{"formula": "MoTaS2Se2", "sg": "P3m1, #156", "case": "P_S (next to 3 Ta), 1 out of 8", "xc": "PBE+D3(BJ)", "lattice constant a [Å]": 3.292, "unit cell dimension c [Å]": 12.32, "mean dopant–neighbour distance over the 3 closest atoms [Å]": 2.440, "ΔV_atom/V_atom [%]": -0.040}
{"formula": "TiSnS3Se", "sg": "P3m1, #156", "case": "Sb_Sn, 1 out of 4", "xc": "PBE+D3(BJ)", "lattice constant a [Å]": 3.561, "unit cell dimension c [Å]": 11.67, "mean dopant–neighbour distance over the 6 closest atoms [Å]": 2.594, "ΔV_atom/V_atom [%]": 0.383}